DFT results

BeCdGeS3O (P1, no. 1), +2% (010) biaxial strain by PBEsol → cell volume per atom 18.8 Å³ per atom
PbGe7 (R3, no. 146) by GFN1-xTB (tight binding) → density of states N(E) averaged over approximately E_F ± 0.2 eV 0.374 states/eV per atom, Hill shear modulus 22.49 GPa, VRH-averaged elastic modulus E 60.11 GPa, elastic constant C11 87.18 GPa, elastic constant C12 49.37 GPa, elastic constant C13 48.32 GPa
PtGeSi (Imm2, no. 44) by PET-OMat-S (machine-learned potential) → cell volume per atom 16.7 Å³ per atom
BaAu2Ga2 (I4/mmm, no. 139), +1.5% uniaxial deformation along [001] by vdW-DF-C09 → theoretical VBM–CBM gap 0.00 eV